DFT results

Crystal  Case  Functional  Al-I distance (bond that the reaction forms) [Å]  Al-I Mayer bond order (bond that the reaction forms)
the product complex of the gas-phase ligand exchange TiHI3 + AlH3 → TiH2I2 + AlH2I  singlet  ωB97X-D3(BJ)  2.56  0.78
Ti(CH₃)₄···Al(CH₃)₂I product complex formed by gas-phase ligand exchange between Ti(CH₃)₃I and Al(CH₃)₃  S = 0  ωB97X-D3(BJ)  2.63  0.58